Relaxed structures from a DFT study of Cu on Ag's site at the coherent twin boundary on (111) in Ag (Fm-3m)

They can include metastable forms, forms that only their symmetry keeps from distorting, and reference structures, such as a clean host or a free molecule. Many lattices were held, and may come from another functional. Learned potentials proposed many of the starting structures, and made any amorphous part.

A periodic cell with the fault and a point defect at one site (167 Ag and 1 Cu atoms), relaxed in r2SCAN:
168
Lattice="8.7106 -5.0291 0 0 10.0582 0 0 0 33.2291" pbc="T T T"
Ag 5.814 -3.357 2.372
Ag 1.45 -0.837 2.373
Ag 4.357 -0.84 2.362
Ag 7.26 -0.835 2.362
Ag 0 1.675 2.373
Ag 2.897 1.672 2.372
Ag 5.804 1.676 2.362
Ag 1.451 4.194 2.362
Ag 4.353 4.189 2.362
Ag 7.26 4.192 2.373
Ag 0 6.713 2.372
Ag 2.906 6.705 2.362
Ag 2.909 -1.68 4.73
Ag 5.815 -1.68 4.736
Ag 4.348 0.833 4.736
Ag 7.258 0.847 4.736
Ag 2.895 3.349 4.736
Ag 5.801 3.349 4.73
Ag 0 3.36 4.73
Ag 1.452 5.876 4.736
Ag 4.363 5.862 4.736
Ag 7.282 -4.204 4.771
Ag 1.429 0.825 4.771
Ag 0 8.409 4.771
Ag 4.359 -2.517 7.103
Ag 7.285 -2.549 7.103
Cu 0 0 7.103
Ag 2.861 -0.005 7.103
Ag 5.807 0 7.103
Ag 1.426 2.48 7.103
Ag 4.351 2.512 7.103
Ag 7.276 2.554 7.103
Ag 0 5.034 7.103
Ag 2.904 5.029 7.103
Ag 5.85 5.024 7.103
Ag 1.435 7.583 7.103
Ag 7.282 -4.204 9.434
Ag 1.429 0.825 9.434
Ag 0 8.409 9.434
Ag 2.909 -1.68 9.475
Ag 5.815 -1.68 9.469
Ag 4.348 0.833 9.469
Ag 7.258 0.847 9.469
Ag 2.895 3.349 9.469
Ag 5.801 3.349 9.475
Ag 0 3.36 9.475
Ag 1.452 5.876 9.469
Ag 4.363 5.862 9.469
Ag 5.814 -3.357 11.833
Ag 1.45 -0.837 11.832
Ag 4.357 -0.84 11.843
Ag 7.26 -0.835 11.843
Ag 0 1.675 11.832
Ag 2.897 1.672 11.833
Ag 5.804 1.676 11.843
Ag 1.451 4.194 11.843
Ag 4.353 4.189 11.843
Ag 7.26 4.192 11.832
Ag 0 6.713 11.833
Ag 2.906 6.705 11.843
Ag 4.357 -2.516 14.214
Ag 7.26 -2.515 14.212
Ag 0 0 14.211
Ag 2.903 -0.001 14.212
Ag 5.807 0 14.216
Ag 1.451 2.514 14.212
Ag 4.353 2.513 14.214
Ag 7.259 2.516 14.212
Ag 0 5.032 14.214
Ag 2.904 5.029 14.216
Ag 5.808 5.028 14.212
Ag 1.452 7.545 14.212
Ag 7.259 -4.191 16.587
Ag 2.904 -1.676 16.588
Ag 5.808 -1.677 16.588
Ag 1.452 0.838 16.587
Ag 4.355 0.838 16.588
Ag 7.259 0.839 16.588
Ag 0 3.353 16.588
Ag 2.903 3.352 16.588
Ag 5.807 3.353 16.588
Ag 1.452 5.868 16.588
Ag 4.356 5.867 16.588
Ag 0 8.382 16.587
Ag 5.807 -3.353 18.963
Ag 1.452 -0.838 18.963
Ag 4.355 -0.838 18.963
Ag 7.259 -0.838 18.963
Ag 0 1.676 18.963
Ag 2.903 1.676 18.963
Ag 5.807 1.676 18.963
Ag 1.452 4.191 18.963
Ag 4.355 4.191 18.963
Ag 7.259 4.191 18.963
Ag 0 6.706 18.963
Ag 2.904 6.705 18.963
Ag 4.355 -2.515 21.338
Ag 7.259 -2.515 21.338
Ag 0 0 21.338
Ag 2.904 0 21.338
Ag 5.807 0 21.338
Ag 1.452 2.515 21.338
Ag 4.355 2.515 21.338
Ag 7.259 2.515 21.338
Ag 0 5.029 21.338
Ag 2.904 5.029 21.338
Ag 5.807 5.029 21.338
Ag 1.452 7.544 21.338
Ag 7.259 -4.191 23.717
Ag 2.903 -1.676 23.717
Ag 5.807 -1.676 23.717
Ag 1.452 0.838 23.717
Ag 4.355 0.838 23.717
Ag 7.259 0.838 23.717
Ag 0 3.353 23.717
Ag 2.903 3.353 23.717
Ag 5.807 3.353 23.717
Ag 1.452 5.867 23.717
Ag 4.355 5.867 23.717
Ag 0 8.382 23.717
Ag 4.355 -2.515 26.096
Ag 7.259 -2.515 26.096
Ag 0 0 26.096
Ag 2.904 0 26.096
Ag 5.807 0 26.096
Ag 1.452 2.515 26.096
Ag 4.355 2.515 26.096
Ag 7.259 2.515 26.096
Ag 0 5.029 26.096
Ag 2.904 5.029 26.096
Ag 5.807 5.029 26.096
Ag 1.452 7.544 26.096
Ag 5.807 -3.353 28.471
Ag 1.452 -0.838 28.471
Ag 4.355 -0.838 28.471
Ag 7.259 -0.838 28.471
Ag 0 1.676 28.471
Ag 2.903 1.676 28.471
Ag 5.807 1.676 28.471
Ag 1.452 4.191 28.471
Ag 4.355 4.191 28.471
Ag 7.259 4.191 28.471
Ag 0 6.706 28.471
Ag 2.904 6.705 28.471
Ag 7.259 -4.191 30.847
Ag 2.904 -1.676 30.846
Ag 5.808 -1.677 30.846
Ag 1.452 0.838 30.847
Ag 4.355 0.838 30.846
Ag 7.259 0.839 30.846
Ag 0 3.353 30.846
Ag 2.903 3.352 30.846
Ag 5.807 3.353 30.846
Ag 1.452 5.868 30.846
Ag 4.356 5.867 30.846
Ag 0 8.382 30.847
Ag 4.357 -2.516 33.22
Ag 7.26 -2.515 33.222
Ag 0 0 33.223
Ag 2.903 -0.001 33.222
Ag 5.807 0 33.218
Ag 1.451 2.514 33.222
Ag 4.353 2.513 33.22
Ag 7.259 2.516 33.222
Ag 0 5.032 33.22
Ag 2.904 5.029 33.218
Ag 5.808 5.028 33.222
Ag 1.452 7.545 33.222

A periodic cell with the fault and a point defect at one site (167 Ag and 1 Cu atoms), relaxed in r2SCAN:
168
Lattice="8.7106 -5.0291 0 0 10.0582 0 0 0 33.2291" pbc="T T T"
Ag 7.266 -2.518 -0.001
Ag 0.002 0.001 0
Ag 2.902 0.001 0
Ag 1.452 2.513 0
Ag 4.349 2.511 -0.001
Ag 1.452 7.551 -0.001
Ag 5.815 -3.357 2.364
Ag 1.452 -0.811 2.397
Ag 4.36 -0.841 2.358
Ag 7.266 -0.842 2.364
Ag 0.023 1.663 2.397
Ag 2.88 1.663 2.397
Ag 5.8 1.672 2.364
Ag 1.452 4.196 2.358
Ag 4.348 4.187 2.364
Ag 7.254 4.188 2.358
Ag 0 6.714 2.364
Ag 2.904 6.714 2.364
Ag 7.301 -4.191 4.726
Ag 5.807 -1.677 4.726
Ag 2.882 -1.639 4.726
Cu 1.452 0.838 4.727
Ag 4.313 0.838 4.726
Ag 7.259 0.838 4.726
Ag 0.022 3.316 4.726
Ag 2.882 3.316 4.726
Ag 5.807 3.353 4.726
Ag 1.452 5.868 4.726
Ag 4.355 5.867 4.726
Ag 0.021 8.419 4.726
Ag 4.349 -2.51 7.092
Ag 7.255 -2.512 7.098
Ag 0.023 0.013 7.06
Ag 2.881 0.013 7.06
Ag 5.8 0.003 7.092
Ag 1.452 2.488 7.06
Ag 4.359 2.517 7.098
Ag 7.265 2.519 7.092
Ag 0.001 5.021 7.092
Ag 2.903 5.021 7.092
Ag 5.814 5.032 7.092
Ag 1.452 7.539 7.098
Ag 7.263 -4.193 9.464
Ag 2.903 -1.671 9.464
Ag 5.807 -1.676 9.469
Ag 1.452 0.838 9.462
Ag 4.351 0.836 9.464
Ag 7.259 0.838 9.467
Ag 0.004 3.35 9.464
Ag 2.9 3.35 9.464
Ag 5.807 3.353 9.469
Ag 1.452 5.867 9.469
Ag 4.355 5.867 9.467
Ag 0 8.387 9.464
Ag 5.808 -3.354 11.841
Ag 1.452 -0.838 11.84
Ag 4.355 -0.838 11.841
Ag 7.26 -0.838 11.841
Ag 0.001 1.676 11.84
Ag 2.903 1.676 11.84
Ag 5.806 1.676 11.841
Ag 1.452 4.191 11.841
Ag 4.354 4.191 11.841
Ag 7.259 4.191 11.841
Ag 0 6.707 11.841
Ag 2.904 6.707 11.841
Ag 4.356 -2.515 14.216
Ag 7.259 -2.515 14.216
Ag 0 0 14.216
Ag 2.904 0 14.216
Ag 5.807 0 14.216
Ag 1.452 2.515 14.216
Ag 4.355 2.514 14.216
Ag 7.259 2.515 14.216
Ag 0 5.029 14.216
Ag 2.903 5.029 14.216
Ag 5.807 5.029 14.216
Ag 1.452 7.544 14.216
Ag 7.259 -4.191 16.59
Ag 2.904 -1.676 16.59
Ag 5.807 -1.676 16.59
Ag 1.452 0.838 16.59
Ag 4.355 0.838 16.59
Ag 7.259 0.838 16.59
Ag 0 3.353 16.59
Ag 2.904 3.353 16.59
Ag 5.807 3.353 16.59
Ag 1.452 5.867 16.59
Ag 4.355 5.867 16.59
Ag 0 8.382 16.59
Ag 5.807 -3.353 18.966
Ag 1.452 -0.838 18.966
Ag 4.355 -0.838 18.966
Ag 7.259 -0.838 18.966
Ag 0 1.676 18.966
Ag 2.904 1.676 18.966
Ag 5.807 1.676 18.966
Ag 1.452 4.191 18.966
Ag 4.355 4.191 18.966
Ag 7.259 4.191 18.966
Ag 0 6.705 18.966
Ag 2.904 6.705 18.966
Ag 4.355 -2.515 21.341
Ag 7.259 -2.515 21.341
Ag 0 0 21.341
Ag 2.904 0 21.341
Ag 5.807 0 21.341
Ag 1.452 2.515 21.341
Ag 4.355 2.515 21.341
Ag 7.259 2.515 21.341
Ag 0 5.029 21.341
Ag 2.904 5.029 21.341
Ag 5.807 5.029 21.341
Ag 1.452 7.544 21.341
Ag 7.259 -4.191 23.72
Ag 2.904 -1.676 23.72
Ag 5.807 -1.676 23.72
Ag 1.452 0.838 23.72
Ag 4.355 0.838 23.72
Ag 7.259 0.838 23.72
Ag 0 3.353 23.72
Ag 2.904 3.353 23.72
Ag 5.807 3.353 23.72
Ag 1.452 5.867 23.72
Ag 4.355 5.867 23.72
Ag 0 8.382 23.72
Ag 4.355 -2.515 26.099
Ag 7.259 -2.515 26.099
Ag 0 0 26.099
Ag 2.904 0 26.099
Ag 5.807 0 26.099
Ag 1.452 2.515 26.099
Ag 4.355 2.514 26.099
Ag 7.259 2.515 26.099
Ag 0 5.029 26.099
Ag 2.903 5.029 26.099
Ag 5.807 5.029 26.099
Ag 1.452 7.544 26.099
Ag 5.808 -3.353 28.474
Ag 1.452 -0.838 28.475
Ag 4.356 -0.838 28.475
Ag 7.259 -0.838 28.474
Ag 0 1.676 28.475
Ag 2.903 1.676 28.475
Ag 5.807 1.676 28.474
Ag 1.452 4.191 28.475
Ag 4.355 4.191 28.474
Ag 7.259 4.191 28.475
Ag 0 6.706 28.474
Ag 2.904 6.706 28.474
Ag 7.26 -4.192 30.85
Ag 2.904 -1.675 30.85
Ag 5.809 -1.678 30.848
Ag 4.355 0.838 30.85
Ag 7.259 0.838 30.846
Ag 0.001 3.352 30.85
Ag 2.903 3.352 30.85
Ag 5.805 3.352 30.848
Ag 1.452 5.87 30.848
Ag 4.355 5.867 30.846
Ag 0 8.383 30.85
Ag 1.452 0.838 30.851
Ag 4.358 -2.515 33.219
Ag 5.809 -0.002 33.219
Ag 7.256 2.514 33.219
Ag 0.001 5.032 33.219
Ag 2.903 5.032 33.219
Ag 5.805 5.027 33.219

A periodic cell with the fault and a point defect at one site (167 Ag and 1 Cu atoms), relaxed in r2SCAN:
168
Lattice="8.7106 -5.0291 0 0 10.0582 0 0 0 33.2291" pbc="T T T"
Ag 2.904 0.027 0.026
Ag 1.475 2.501 0.026
Ag 4.332 2.501 0.026
Ag 5.807 -3.353 2.354
Ag 1.473 -0.801 2.354
Ag 4.334 -0.801 2.354
Ag 7.259 -0.838 2.354
Ag 0.043 1.676 2.354
Cu 2.904 1.676 2.352
Ag 5.764 1.676 2.354
Ag 1.473 4.154 2.354
Ag 4.334 4.154 2.354
Ag 7.259 4.191 2.354
Ag 0 6.705 2.354
Ag 2.904 6.705 2.354
Ag 7.266 -4.187 4.715
Ag 5.8 -1.672 4.715
Ag 8.706 -1.674 4.721
Ag 7.252 0.842 4.715
Ag 1.475 0.852 4.682
Ag 4.332 0.852 4.682
Ag 2.904 3.325 4.682
Ag 5.812 3.355 4.721
Ag 1.452 5.859 4.715
Ag 4.355 5.859 4.715
Ag 0.007 8.386 4.715
Ag 2.904 8.376 4.721
Ag 7.257 -2.513 7.093
Ag 0.006 0.004 7.085
Ag 2.904 0.002 7.084
Ag 5.801 0.004 7.085
Ag 8.708 0.001 7.093
Ag 1.453 2.514 7.084
Ag 4.354 2.514 7.084
Ag 7.261 2.516 7.093
Ag 2.904 5.022 7.085
Ag 5.81 5.03 7.093
Ag 1.452 7.541 7.093
Ag 4.355 7.541 7.093
Ag 7.26 -4.191 9.468
Ag 2.904 -1.675 9.468
Ag 5.807 -1.675 9.468
Ag 1.452 0.839 9.466
Ag 4.355 0.839 9.466
Ag 7.258 0.838 9.468
Ag 0.001 3.352 9.468
Ag 2.904 3.352 9.466
Ag 5.806 3.352 9.468
Ag 1.452 5.866 9.468
Ag 4.355 5.866 9.468
Ag 0 8.383 9.468
Ag 5.807 -3.353 11.843
Ag 1.452 -0.838 11.843
Ag 4.355 -0.838 11.843
Ag 7.259 -0.838 11.843
Ag 0 1.676 11.843
Ag 2.904 1.676 11.843
Ag 5.807 1.676 11.843
Ag 1.452 4.191 11.843
Ag 4.355 4.191 11.843
Ag 7.259 4.191 11.843
Ag 0 6.705 11.843
Ag 2.904 6.706 11.843
Ag 4.355 -2.514 14.218
Ag 7.259 -2.515 14.218
Ag 0 0 14.218
Ag 2.904 0 14.218
Ag 5.807 0 14.218
Ag 1.452 2.515 14.218
Ag 4.355 2.515 14.218
Ag 7.259 2.514 14.218
Ag 0 5.029 14.218
Ag 2.904 5.029 14.218
Ag 5.807 5.029 14.218
Ag 1.452 7.544 14.218
Ag 7.259 -4.191 16.592
Ag 2.904 -1.676 16.592
Ag 5.807 -1.676 16.592
Ag 1.452 0.838 16.592
Ag 4.355 0.838 16.592
Ag 7.259 0.838 16.592
Ag 0 3.353 16.592
Ag 2.904 3.353 16.592
Ag 5.807 3.353 16.592
Ag 1.452 5.867 16.592
Ag 4.355 5.867 16.592
Ag 0 8.382 16.592
Ag 5.807 -3.353 18.968
Ag 1.452 -0.838 18.968
Ag 4.355 -0.838 18.968
Ag 7.259 -0.838 18.968
Ag 0 1.676 18.968
Ag 2.904 1.676 18.968
Ag 5.807 1.676 18.968
Ag 1.452 4.191 18.968
Ag 4.355 4.191 18.968
Ag 7.259 4.191 18.968
Ag 0 6.705 18.968
Ag 2.904 6.705 18.968
Ag 4.355 -2.515 21.343
Ag 7.259 -2.515 21.343
Ag 0 0 21.343
Ag 2.904 0 21.343
Ag 5.807 0 21.343
Ag 1.452 2.515 21.343
Ag 4.355 2.515 21.343
Ag 7.259 2.515 21.343
Ag 0 5.029 21.343
Ag 2.904 5.029 21.343
Ag 5.807 5.029 21.343
Ag 1.452 7.544 21.343
Ag 7.259 -4.191 23.723
Ag 2.904 -1.676 23.723
Ag 5.807 -1.676 23.723
Ag 1.452 0.838 23.723
Ag 4.355 0.838 23.723
Ag 7.259 0.838 23.723
Ag 0 3.353 23.723
Ag 2.904 3.353 23.723
Ag 5.807 3.353 23.723
Ag 1.452 5.867 23.723
Ag 4.355 5.867 23.723
Ag 0 8.382 23.723
Ag 4.355 -2.514 26.102
Ag 7.259 -2.515 26.102
Ag 0 0 26.102
Ag 2.904 0 26.103
Ag 5.807 0 26.102
Ag 1.452 2.514 26.103
Ag 4.355 2.514 26.103
Ag 7.258 2.514 26.102
Ag 0.001 5.029 26.102
Ag 2.904 5.029 26.102
Ag 5.807 5.029 26.102
Ag 1.452 7.544 26.102
Ag 5.807 -3.353 28.475
Ag 1.452 -0.837 28.479
Ag 4.356 -0.837 28.479
Ag 7.261 -0.839 28.477
Ag 0.001 1.676 28.479
Ag 2.904 1.676 28.48
Ag 5.806 1.676 28.479
Ag 1.453 4.191 28.479
Ag 4.354 4.191 28.479
Ag 7.257 4.19 28.477
Ag 0 6.705 28.475
Ag 2.904 6.708 28.477
Ag 5.81 -1.677 30.848
Ag 7.261 0.836 30.848
Ag 8.708 3.352 30.848
Ag 1.453 5.87 30.848
Ag 4.355 5.87 30.848
Ag 7.257 5.865 30.848
Ag 2.904 -1.668 30.857
Ag 1.453 0.839 30.858
Ag 4.354 0.839 30.858
Ag 0.007 3.349 30.857
Ag 5.8 3.349 30.857
Ag 2.904 3.351 30.858
Ag 4.355 -2.506 33.221
Ag 7.266 -2.519 33.221
Ag 5.812 -0.003 33.216
Ag 7.251 2.51 33.221
Ag 0.008 5.025 33.221
Ag 2.904 5.035 33.216
Ag 5.8 5.025 33.221
Ag 8.706 5.026 33.216
Ag 1.452 7.552 33.221

A periodic cell with the fault and a point defect at one site (167 Ag and 1 Cu atoms), relaxed in r2SCAN:
168
Lattice="8.7106 -5.0291 0 0 10.0582 0 0 0 33.2291" pbc="T T T"
Ag 1.43 -0.825 2.313
Ag 4.348 -0.834 2.345
Ag 7.259 -0.846 2.345
Ag 0 1.651 2.313
Ag 5.814 1.68 2.345
Ag 1.452 4.183 2.345
Ag 4.362 4.195 2.345
Ag 7.281 4.204 2.313
Ag 2.896 6.709 2.345
Ag 5.802 -3.35 2.35
Ag 2.908 1.679 2.35
Ag 0 6.7 2.35
Ag 7.26 -4.192 4.71
Ag 2.897 -1.673 4.71
Ag 5.805 -1.676 4.719
Ag 1.45 0.837 4.71
Ag 4.357 0.84 4.719
Ag 7.259 0.836 4.719
Ag 0 3.346 4.71
Ag 2.906 3.354 4.719
Ag 5.813 3.356 4.71
Ag 1.451 5.865 4.719
Ag 4.353 5.869 4.719
Ag 0 8.383 4.71
Ag 4.353 -2.513 7.095
Ag 7.259 -2.515 7.093
Ag 0 0 7.092
Ag 2.903 0.001 7.093
Ag 5.807 0 7.097
Ag 1.452 2.514 7.093
Ag 4.357 2.516 7.095
Ag 7.26 2.515 7.093
Ag 0 5.027 7.095
Ag 2.904 5.029 7.097
Ag 5.808 5.03 7.093
Ag 1.451 7.544 7.093
Ag 7.259 -4.191 9.472
Ag 2.903 -1.676 9.472
Ag 5.807 -1.677 9.473
Ag 1.452 0.838 9.472
Ag 4.355 0.838 9.473
Ag 7.259 0.839 9.473
Ag 0 3.352 9.472
Ag 2.903 3.352 9.473
Ag 5.808 3.353 9.472
Ag 1.452 5.868 9.473
Ag 4.356 5.867 9.473
Ag 0 8.382 9.472
Ag 5.807 -3.353 11.847
Ag 1.452 -0.838 11.847
Ag 4.355 -0.838 11.847
Ag 7.259 -0.838 11.847
Ag 0 1.676 11.847
Ag 2.903 1.676 11.847
Ag 5.807 1.676 11.847
Ag 1.452 4.191 11.847
Ag 4.355 4.191 11.847
Ag 7.259 4.191 11.847
Ag 0 6.706 11.847
Ag 2.904 6.705 11.847
Ag 4.355 -2.515 14.221
Ag 7.259 -2.514 14.222
Ag 0 0 14.222
Ag 2.904 0 14.222
Ag 5.807 0 14.222
Ag 1.452 2.515 14.222
Ag 4.355 2.515 14.221
Ag 7.259 2.514 14.222
Ag 0 5.029 14.221
Ag 2.904 5.029 14.222
Ag 5.807 5.029 14.222
Ag 1.452 7.544 14.222
Ag 7.259 -4.191 16.595
Ag 2.904 -1.676 16.595
Ag 5.807 -1.676 16.595
Ag 1.452 0.838 16.595
Ag 4.355 0.838 16.595
Ag 7.259 0.838 16.595
Ag 0 3.353 16.595
Ag 2.904 3.353 16.595
Ag 5.807 3.353 16.595
Ag 1.452 5.867 16.595
Ag 4.355 5.867 16.595
Ag 0 8.382 16.595
Ag 5.807 -3.353 18.97
Ag 1.452 -0.838 18.97
Ag 4.355 -0.838 18.97
Ag 7.259 -0.838 18.97
Ag 0 1.676 18.97
Ag 2.904 1.676 18.97
Ag 5.807 1.676 18.97
Ag 1.452 4.191 18.97
Ag 4.355 4.191 18.97
Ag 7.259 4.191 18.97
Ag 0 6.705 18.97
Ag 2.903 6.705 18.97
Ag 4.355 -2.515 21.345
Ag 7.259 -2.515 21.345
Ag 0 0 21.346
Ag 2.903 0 21.345
Ag 5.807 0 21.345
Ag 1.452 2.514 21.345
Ag 4.355 2.515 21.345
Ag 7.259 2.515 21.345
Ag 0 5.029 21.345
Ag 2.904 5.029 21.345
Ag 5.807 5.029 21.345
Ag 1.452 7.544 21.345
Ag 7.259 -4.191 23.725
Ag 2.904 -1.676 23.724
Ag 5.808 -1.677 23.724
Ag 1.452 0.838 23.725
Ag 4.355 0.838 23.724
Ag 7.259 0.839 23.724
Ag 0 3.353 23.724
Ag 2.903 3.352 23.724
Ag 5.807 3.353 23.724
Ag 1.452 5.868 23.724
Ag 4.356 5.867 23.724
Ag 0 8.382 23.725
Ag 4.357 -2.516 26.102
Ag 7.26 -2.515 26.104
Ag 0 0 26.104
Ag 2.903 -0.001 26.104
Ag 5.807 0 26.1
Ag 1.451 2.514 26.104
Ag 4.353 2.513 26.102
Ag 7.259 2.515 26.104
Ag 0 5.031 26.102
Ag 2.904 5.029 26.1
Ag 5.808 5.029 26.104
Ag 1.452 7.544 26.104
Ag 5.813 -3.356 28.482
Ag 1.45 -0.837 28.482
Ag 4.357 -0.84 28.473
Ag 7.259 -0.836 28.473
Ag 0 1.675 28.482
Ag 2.897 1.673 28.482
Ag 5.805 1.676 28.473
Ag 1.451 4.194 28.473
Ag 4.353 4.189 28.473
Ag 7.26 4.192 28.482
Ag 0 6.713 28.482
Ag 2.906 6.705 28.473
Ag 2.908 -1.679 30.841
Ag 5.814 -1.68 30.847
Ag 4.348 0.834 30.847
Ag 7.259 0.846 30.847
Ag 2.896 3.349 30.847
Ag 5.802 3.35 30.841
Ag 0 3.358 30.841
Ag 1.452 5.876 30.847
Ag 4.362 5.863 30.847
Ag 7.281 -4.204 30.879
Ag 1.43 0.825 30.879
Ag 0 8.407 30.879
Ag 4.355 -2.515 33.21
Ag 7.279 -2.549 33.21
Cu 0 0 33.21
Ag 2.863 0 33.21
Ag 5.807 0 33.21
Ag 1.432 2.48 33.21
Ag 4.355 2.515 33.21
Ag 7.279 2.549 33.21
Ag 0 5.029 33.21
Ag 2.904 5.029 33.21
Ag 5.847 5.029 33.21
Ag 1.432 7.578 33.21
